DFT results

## low-density a-InGaZnO$_{4}$ model with ρ = 4.75 g·cm⁻³, In atom (bonded to 5 O; 3.47 Å from the defect) at an O vacancy holding one H (charge -1; as H on metal; the missing O was bonded to 3 In; nearest metals In at 2.0 Å, In at 2.6 Å, In at 2.9 Å, Zn at 3.1 Å and In at 3.6 Å)
r²SCAN results
remark: not checked against measurements; a learned potential made the glass; metals trap two of the electrons, and in HSE06 such forms are almost never as stable as charge +1; without the cell's charged background, about 0.2 eV higher per unit of positive charge; with the core hole its sign may differ
In 1s binding energy shift without final-state effects, relative to the In average in the defect-free film: 0.15 eV
initial-state indium 1s core-electron binding energy minus that of the same atom without the defect: 0.23 eV